Q: What does ωB97X-D3(BJ) give for gaseous RuBr(CO)3 (name: bromotricarbonylruthenium)?
A: The minimum Hirshfeld spin population of an individual coordinated CO is 0.00 and the maximum Hirshfeld spin on an individual carbonyl ligand is 0.01.

Task: estimate the HSE06-D3(BJ)//r²SCAN+rVV10 result for the reaction Si-H* + AlMe2(OiPr) → Si-Me* + AlHMe(OiPr) (ligand's swap with surface hydrogen) on Si(100)-(2×1):H (one H per dimer atom) (1.18 nm² supercell) (remark: its k-points omit Γ, so the gap may be too wide).
Answer: E_LUMO − E_vac of the slab after reaction, with any gaseous byproduct removed -3.22 eV

Task: estimate the r²SCAN+rVV10 result for NO adsorbate on 4H-SiC(0001) with a complete Si–H termination layer (associative (non-dissociative) adsorption at 1.02 nm⁻²) (remark: at best metastable, as a reacted form is lower in r2SCAN+rVV10).
Answer: minimum non-bonding separation of adsorbate N from surface H 2.66 Å and largest change in N-O bond length on adsorption 0.001 Å

Task: estimate the r²SCAN+rVV10 result for ZrO2:Y,Nb (6.25 and 6.25 cat%, respectively) in the monoclinic P21/c phase (stress-free, Zr28Y2Nb2O64 SQS supercell, one configuration) (remark: not checked against measurements).
Answer: B_VRH 160 GPa and GH 90 GPa

Task: estimate the r2SCAN meta-GGA result for wurtzite ZnO (space group P6_3mc).
Answer: on-site IFC of O (softest axis) 12.5 eV/Å², on-site force constant of O along the intermediate principal axis 13.2 eV/Å² and on-site force constant of O along the stiffest direction 13.2 eV/Å²

Q: What does RPBE//PBE0-D3(BJ) give for the gas-phase reaction AlH2(CH3) → AlH(CH3) + H (remark: not checked against measurements)?
A: The reaction enthalpy at 298 K is 324.7 kJ mol⁻¹.

Q: What does PBEsol on r²SCAN+rVV10 geometries give for BaTiO3 in its perovskite form (epitaxial (110) film, 0% in-plane biaxial strain, R3m symmetry, axes apc ≤ bpc) (remark: not checked against measurements)?
A: The average Born effective charge of Ba along the a axis is 2.79 e, the avg. Ba Born effective charge (BEC, bb component) is 2.79 e, the mean cc component of the Born effective charge tensor of Ba is 2.79 e, the average Born effective charge of Ti along the a axis is 6.15 e, the avg. Ti Born effective charge (BEC, bb component) is 6.15 e and the mean cc component of the Born effective charge tensor of Ti is 6.18 e.

Task: estimate the r²SCAN-D4//ωB97X-D3(BJ) result for the gas-phase ion-pair formation e⁻ + Pt(CO)4 → Pt(CO)3⁻ + CO⁺ + e⁻ (remark: not checked against measurements).
Answer: thermochemical threshold at 0 K 13.03 eV

Q: What does binary-encounter-Bethe (BEB) theory on Hartree-Fock orbitals with an ωB97M-V threshold give for gaseous PHMe (name: hydrido(methyl)phosphorus) (remark: not checked against measurements)?
A: The σ_ion (total, electron impact, 70 eV) is 7.16 Å², the σ_ion (total, electron impact, 100 eV) is 6.72 Å², the σ_ion (total, electron impact, 200 eV) is 5.06 Å², the σ_ion (total, electron impact, 500 eV) is 2.85 Å² and the σ_ion (total, electron impact, 1000 eV) is 1.70 Å².

Q: What does BEEF-vdW + harmonic transition-state theory on rescaled rev-vdW-DF2 geometries and vibrations give for outward diffusion of N at the Pt(111) surface (2.1 N atoms/nm², from its most stable site up to 2.15 Å deep to that on the surface)?
A: The log₁₀ rate constant (s⁻¹) at 200 °C is 11.3, the log₁₀ rate constant (s⁻¹) at 300 °C is 11.6 and the log₁₀ rate constant (s⁻¹) at 400 °C is 11.8.

Task: estimate the r²SCAN + Landauer transport result for interstitial C at the Σ7 (321)[-111] symmetric tilt grain boundary in CsCl-type NiAl (1.09 solute atoms per nm²) (remark: this method missed its lab check on pure metals' clean boundaries; may not be converged).
Answer: excess specific resistance relative to the clean boundary 0.147 fΩ m², specific resistance 0.886 fΩ m², mean electron reflection probability 48.1 % and ballistic Landauer conductance per unit area 0.5421 ×10¹⁵ S/m²

Q: What does r²SCAN+rVV10 give for the band of the antisymmetric Si-H stretch of SiH3 bonded to O (one mode per cell) at the reacting site before the step O-H* + O-SiH3* → (O)2SiH2* + H2 (earlier: SiH3(NiPr2) binds at O-H and loses NiPr2 as HNiPr2) on amorphous SiO2 with 4.1 OH/nm² (cell area 1.5 nm²) (remark: one small patch, and a learned potential made the glass)?
A: The average bond length for the stretching mode is 1.477 Å and the Cartesian IFC between the bonded atoms in the bond direction is 17.4 eV/Å².

Task: estimate the B2GP-PLYP-D3(BJ)//ωB97X-D3(BJ) result for gas-phase CrCl4 fragmenting into CrCl3 and atomic chlorine (remark: not checked against measurements).
Answer: bond dissociation energy (BDE) at 0 K 2.79 eV

Q: What does r²SCAN+rVV10 give for the reaction [C4H7O]* + HfCl4 → Cl* + [C4H7O]HfCl3* at a full inhibitor layer of butanal (bound by butanal → C4H7O* + ½ H2; 5.9 per nm²) on Mo (110), bare (1.54 nm² supercell) (remark: an unconfirmed saddle)?
A: The TS bond length of the reacting Hf–O pair is 2.82 Å, the TS bond length of the reacting Hf–Cl pair is 2.38 Å and the TS bond length of the reacting Cl–Mo pair is 3.47 Å.

Task: estimate the HSE06 on r²SCAN geometries result for an O atom (bonded to 3 In at 2.05 to 2.16 Å) in amorphous InGaZnO4 with a low mass density of 5.24 g cm⁻³ (pristine, quenched model 3) (remark: such values missed their lab check; a learned potential made the glass).
Answer: ¹⁷O quadrupolar coupling constant C_Q 5.26 MHz

Q: What does r²SCAN+rVV10 with PBEsol's Born charges and ε∞ give for perovskite (SrTiO3)_8 containing 7 substitutional Ba at Sr positions (single SQS cell clamped at its stress-free shape and volume, R3m space group, pseudocubic setting with a ≤ b ≤ c, one domain, T = 0 K) (remark: this method missed its lab check; the cell is polar, so this may be a frozen ferroelectric's response; omits the quantum motion that keeps real SrTiO3 non-polar)?
A: The lowest principal value of the static dielectric constant κ is 33.9, the middle principal value of the diagonalised static permittivity tensor is 69.5 and the largest eigenvalue of the static dielectric tensor is 69.5.

Task: estimate the r2SCAN meta-GGA result for the asymmetric 35° grain boundary (4 -7 7)/(-8 -3 3) in D022 Al3Ti (remark: without spin, though a magnetic state lies lower).
Answer: distance from the center of the largest interstitial hole to the nearest nucleus 2.33 Å

Q: What does r²SCAN-D4/SMD//B3LYP-D4 with no outer waters give for [Ru(C2H3O2)(H2O)5]²⁺ + C2H3O2⁻ = [Ru(C2H3O2)2(H2O)4]⁺ + H2O (aqueous) (ligand, in any protonation state: acetate) (remark: the same calculation in ωB97M-V/SMD missed its lab check; the method's mean absolute error on like measurements is 8.8 log units)?
A: The base-10 logarithm of the binding constant K at 25 °C is 14.0.

Task: estimate the r²SCAN+rVV10 result for the reaction H(g) → H(surface) on Ir(111) surface carrying 15.7 adsorbed hydrogen atoms per nm², with no termination before adsorption (0.76 nm² surface cell) (remark: this method missed its lab check).
Answer: ΔEr averaged over coverage from 0 to this value -2.79 eV

Q: What does PBE0-D3(BJ) give for the gas-phase reaction AlH2Et → AlH2 + Et?
A: The R(Al-C_LG) in the reactant, LG = leaving group is 1.957 Å, the summed Wiberg-Mayer bond order to the departing ligand is 0.84, the relaxed force constant of the breaking bond is 224 N/m, the sum of Bader atomic charges over the leaving ligand in the reactant is -0.74 e and the electronic bond dissociation energy without fragment relaxation is 357 kJ mol⁻¹.

Task: estimate the r²SCAN+rVV10 result for monolayer penta-PdS2 (free-standing) containing Cl_S (remark: not checked against measurements).
Answer: neutral-defect formation energy versus Cl2(g) and α-S 0.35 eV

Q: What does harmonic transition-state theory on r²SCAN+rVV10//rev-vdW-DF2 give for the reaction Ti(N(CH3)2)2(NH3)Cl* → Ti(N(CH3)2)2(NH2)Cl* + H* on N/Ti-terminated TiN(100) (remark: the same calculation in rev-vdW-DF2 missed its lab check on barriers)?
A: The 200 °C forward rate constant, log10(k/s⁻¹) is 4.9, the 300 °C forward rate constant, log10(k/s⁻¹) is 6.0, the 400 °C forward rate constant, log10(k/s⁻¹) is 6.8 and the common logarithm of the rate constant of the back reaction in s⁻¹ per site, at 300 °C and unit coverages is -0.5.

Q: What does r²SCAN-D4//ωB97X-D3(BJ) give for Mo(C4H6)(CO)3⁻ formation through loss of neutral CO in DEA to gaseous Mo(C4H6)(CO)4 (ligand: butadiene) (remark: not checked against measurements)?
A: The thermochemical threshold at 0 K is -0.36 eV.

Q: What does harmonic transition-state theory on rev-vdW-DF2 give for the reaction CH3CHC* → CH2CHC* + H* on Ru/Si-terminated CsCl-type RuSi(110) (remark: this method missed its lab check on barriers)?
A: The 200 °C forward rate constant, log10(k/s⁻¹) is -0.3, the 300 °C forward rate constant, log10(k/s⁻¹) is 2.0, the 400 °C forward rate constant, log10(k/s⁻¹) is 3.7 and the common logarithm of the rate constant of the back reaction in s⁻¹ per site, at 300 °C and unit coverages is 4.7.